* Ca2MnPt4Ge3 (P-4m2): DFT (r2SCAN) manganese 3d occupation number per atom 5.5, barycentre of the filled part of the Mn 3d band referenced to the Fermi energy -3.37 eV, platinum 5d occupation number per atom 9.1, barycentre of the filled part of the Pt 5d band referenced to the Fermi energy -3.93 eV, germanium 4s occupation number per atom 1.5, barycentre of the filled part of the Ge 4s band referenced to the Fermi energy -9.33 eV
* SmAuGe (P6_3mc, #186): DFT (r2SCAN) samarium 5d occupation number per atom 2.1, barycentre of the filled part of the Sm 5d band referenced to the Fermi energy -3.28 eV, gold 5d occupation number per atom 9.5, barycentre of the filled part of the Au 5d band referenced to the Fermi energy -5.68 eV, germanium 4s occupation number per atom 1.4, barycentre of the filled part of the Ge 4s band referenced to the Fermi energy -9.28 eV
* LaYMgIn (F-43m, #216): DFT (r2SCAN) indium 5s occupation number per atom 1.2, barycentre of the filled part of the In 5s band referenced to the Fermi energy -5.54 eV, indium 5p occupation number per atom 2.6, barycentre of the filled part of the In 5p band referenced to the Fermi energy -1.62 eV
* MnCPH6Cl3 (P1): r2SCAN+rVV10 chlorine 3p occupation number per atom 5.7, barycentre of the filled part of the Cl 3p band referenced to the valence band edge Ev -2.62 eV
* C3H8N10O (P-1, #2): r2SCAN+rVV10 carbon 2p occupation number per atom 2.1, barycentre of the filled part of the C 2p band referenced to the valence band edge Ev -6.51 eV, hydrogen 1s occupation number per atom 0.5, barycentre of the filled part of the H 1s band referenced to the valence band edge Ev -7.71 eV, oxygen 2p occupation number per atom 4.8, barycentre of the filled part of the O 2p band referenced to the valence band edge Ev -3.18 eV
* Sn2MoF8 (P-1, #2): r2SCAN+U+rVV10 fluorine 2p occupation number per atom 5.6, barycentre of the filled part of the F 2p band referenced to the valence band edge Ev -4.37 eV
* ThNbC2 (Pnma): DFT (r2SCAN) thorium 6d occupation number per atom 2.4, thorium 5f occupation number per atom 0.6, barycentre of the filled part of the Th 5f band referenced to the Fermi energy -2.09 eV, niobium 4d occupation number per atom 3.7, carbon 2p occupation number per atom 3.1, barycentre of the filled part of the C 2p band referenced to the Fermi energy -2.78 eV
* Y3Co6Ga2 (Im-3m, #229): DFT (r2SCAN) yttrium 4d occupation number per atom 2.3, barycentre of the filled part of the Y 4d band referenced to the Fermi energy -2.23 eV, cobalt 3d occupation number per atom 7.8, barycentre of the filled part of the Co 3d band referenced to the Fermi energy -2.30 eV, gallium 4s occupation number per atom 1.2, barycentre of the filled part of the Ga 4s band referenced to the Fermi energy -7.25 eV
* RbHgInBr4 (C2/m, #12): r2SCAN+rVV10 indium 5p occupation number per atom 1.5, bromine 4p occupation number per atom 5.4, barycentre of the filled part of the Br 4p band referenced to the valence band edge Ev -2.74 eV
* Mg5Pd2Pt (Pbam, #55): DFT (r2SCAN) palladium 4d occupation number per atom 9.7, barycentre of the filled part of the Pd 4d band referenced to the Fermi energy -3.09 eV, platinum 5d occupation number per atom 9.5, barycentre of the filled part of the Pt 5d band referenced to the Fermi energy -3.41 eV
* CuMoSbO6 (P4_2nm, #102): r2SCAN+U antimony 5p occupation number per atom 1.0, barycentre of the filled part of the Sb 5p band referenced to the valence band edge Ev -6.25 eV, oxygen 2p occupation number per atom 5.0, barycentre of the filled part of the O 2p band referenced to the valence band edge Ev -4.06 eV
* Nb5Rh6Ga (Immm, #71): DFT (r2SCAN) niobium 4d occupation number per atom 4.1, barycentre of the filled part of the Nb 4d band referenced to the Fermi energy -2.84 eV, rhodium 4d occupation number per atom 8.2, barycentre of the filled part of the Rh 4d band referenced to the Fermi energy -3.28 eV, gallium 4s occupation number per atom 1.1, barycentre of the filled part of the Ga 4s band referenced to the Fermi energy -7.57 eV
* Ba2Pd5P4 (Fmmm): DFT (r2SCAN) barium 5p occupation number per atom 6.0, barycentre of the filled part of the Ba 5p band referenced to the Fermi energy -13.97 eV, palladium 4d occupation number per atom 9.2, barycentre of the filled part of the Pd 4d band referenced to the Fermi energy -3.57 eV, phosphorus 3p occupation number per atom 3.9, barycentre of the filled part of the P 3p band referenced to the Fermi energy -3.87 eV
* FeCoPd4 (C2/m): DFT (r2SCAN) iron 3d occupation number per atom 6.4, barycentre of the filled part of the Fe 3d band referenced to the Fermi energy -3.74 eV, cobalt 3d occupation number per atom 7.6, barycentre of the filled part of the Co 3d band referenced to the Fermi energy -2.74 eV, palladium 4d occupation number per atom 9.3, barycentre of the filled part of the Pd 4d band referenced to the Fermi energy -3.04 eV
* Sr2Pd4SnBi3 (P-4m2, #115): r2SCAN+rVV10 bismuth 6s occupation number per atom 1.7, barycentre of the filled part of the Bi 6s band referenced to the Fermi energy -11.34 eV, bismuth 6p occupation number per atom 3.7, barycentre of the filled part of the Bi 6p band referenced to the Fermi energy -3.10 eV
* MgIrZn4 (P6/mmm, #191): DFT (r2SCAN) iridium 5d occupation number per atom 8.7, barycentre of the filled part of the Ir 5d band referenced to the Fermi energy -2.66 eV, zinc 3d occupation number per atom 10, barycentre of the filled part of the Zn 3d band referenced to the Fermi energy -7.83 eV
* Nb5Pt3O (P63/mcm): DFT (r2SCAN) niobium 4d occupation number per atom 4.1, barycentre of the filled part of the Nb 4d band referenced to the Fermi energy -2.64 eV, platinum 5d occupation number per atom 8.7, barycentre of the filled part of the Pt 5d band referenced to the Fermi energy -4.27 eV, oxygen 2p occupation number per atom 4.9, barycentre of the filled part of the O 2p band referenced to the Fermi energy -7.05 eV
* CsGaVF6 (P312, #149): r2SCAN+U vanadium 3d occupation number per atom 3.4, barycentre of the filled part of the V 3d band referenced to the valence band edge Ev -0.67 eV, fluorine 2p occupation number per atom 5.6, barycentre of the filled part of the F 2p band referenced to the valence band edge Ev -6.09 eV
* La2Pd2Zn (P4/mbm): DFT (r2SCAN) zinc 3d occupation number per atom 10, barycentre of the filled part of the Zn 3d band referenced to the Fermi energy -7.05 eV
* Ir3Ga7 (Im-3m, #229): DFT (r2SCAN) iridium 5d occupation number per atom 8.1, barycentre of the filled part of the Ir 5d band referenced to the Fermi energy -2.87 eV, gallium 4s occupation number per atom 1.1, barycentre of the filled part of the Ga 4s band referenced to the Fermi energy -6.27 eV, gallium 4p occupation number per atom 1.9, barycentre of the filled part of the Ga 4p band referenced to the Fermi energy -3.71 eV
* C2H6N8O5 (P-1): r2SCAN+rVV10 carbon 2p occupation number per atom 2.7, barycentre of the filled part of the C 2p band referenced to the valence band edge Ev -4.97 eV, hydrogen 1s occupation number per atom 0.5, barycentre of the filled part of the H 1s band referenced to the valence band edge Ev -7.06 eV, oxygen 2p occupation number per atom 4.5, barycentre of the filled part of the O 2p band referenced to the valence band edge Ev -2.85 eV
* Ba2ScGaO5 (Imma, #74): DFT (r2SCAN) gallium 4p occupation number per atom 0.9, barycentre of the filled part of the Ga 4p band referenced to the valence band edge Ev -3.45 eV, oxygen 2p occupation number per atom 5.2, barycentre of the filled part of the O 2p band referenced to the valence band edge Ev -1.72 eV
* LaPd2Bi (Pmmn, #59): DFT (r2SCAN) lanthanum 5d occupation number per atom 2.0, barycentre of the filled part of the La 5d band referenced to the Fermi energy -2.77 eV, lanthanum 4f occupation number per atom 0.2, barycentre of the filled part of the La 4f band referenced to the Fermi energy -2.33 eV, palladium 4d occupation number per atom 9.4, barycentre of the filled part of the Pd 4d band referenced to the Fermi energy -3.00 eV
* TiFeAs (P-62m, #189): DFT (r2SCAN) arsenic 4p occupation number per atom 3.9, barycentre of the filled part of the As 4p band referenced to the Fermi energy -5.10 eV
* YZr3Fe8 (R3m, #160): DFT (r2SCAN) yttrium 4d occupation number per atom 2.5, barycentre of the filled part of the Y 4d band referenced to the Fermi energy -2.24 eV, zirconium 4d occupation number per atom 3.1, barycentre of the filled part of the Zr 4d band referenced to the Fermi energy -2.25 eV, iron 3d occupation number per atom 6.7, barycentre of the filled part of the Fe 3d band referenced to the Fermi energy -2.48 eV
* In4Sn3O12 (P1, #1): DFT (r2SCAN) tin 5p occupation number per atom 0.9, barycentre of the filled part of the Sn 5p band referenced to the valence band edge Ev -3.45 eV, oxygen 2p occupation number per atom 5.0, barycentre of the filled part of the O 2p band referenced to the valence band edge Ev -2.04 eV
* TlTi2Cl6 (C2/m, #12): r2SCAN+U+rVV10 thallium 6s occupation number per atom 2.0, barycentre of the filled part of the Tl 6s band referenced to the valence band edge Ev -4.82 eV, thallium 6p occupation number per atom 0.7, titanium 3d occupation number per atom 2.5, barycentre of the filled part of the Ti 3d band referenced to the valence band edge Ev -2.42 eV, chlorine 3p occupation number per atom 5.5
* MgNi4O8 (R-3m, #166): r2SCAN+U nickel 3d occupation number per atom 8.0, barycentre of the filled part of the Ni 3d band referenced to the valence band edge Ev -3.42 eV, oxygen 2p occupation number per atom 4.9, barycentre of the filled part of the O 2p band referenced to the valence band edge Ev -3.11 eV
* TiCr2Co9 (R3m, #160): DFT (r2SCAN) titanium 3d occupation number per atom 3.0, barycentre of the filled part of the Ti 3d band referenced to the Fermi energy -2.65 eV, chromium 3d occupation number per atom 5.0, barycentre of the filled part of the Cr 3d band referenced to the Fermi energy -2.82 eV, cobalt 3d occupation number per atom 7.8, barycentre of the filled part of the Co 3d band referenced to the Fermi energy -2.51 eV
* La2IrPd3Al4 (P-4m2, #115): DFT (r2SCAN) lanthanum 5d occupation number per atom 2.1, barycentre of the filled part of the La 5d band referenced to the Fermi energy -2.48 eV, lanthanum 4f occupation number per atom 0.2, barycentre of the filled part of the La 4f band referenced to the Fermi energy -2.03 eV, iridium 5d occupation number per atom 8.2, barycentre of the filled part of the Ir 5d band referenced to the Fermi energy -2.90 eV
* K4BaP2S8 (Ibam, #72): r2SCAN+rVV10 potassium 3p occupation number per atom 6.0, barycentre of the filled part of the K 3p band referenced to the valence band edge Ev -13.01 eV, barium 5p occupation number per atom 6.0, barycentre of the filled part of the Ba 5p band referenced to the valence band edge Ev -11.63 eV, phosphorus 3p occupation number per atom 2.8, sulfur 3p occupation number per atom 4.9
* Cs2TiI2Br4 (I4/mmm, #139): r2SCAN+rVV10 cesium 5p occupation number per atom 6.0, barycentre of the filled part of the Cs 5p band referenced to the valence band edge Ev -7.14 eV, titanium 3d occupation number per atom 2.5, barycentre of the filled part of the Ti 3d band referenced to the valence band edge Ev -2.62 eV, iodine 5p occupation number per atom 5.4, barycentre of the filled part of the I 5p band referenced to the valence band edge Ev -1.20 eV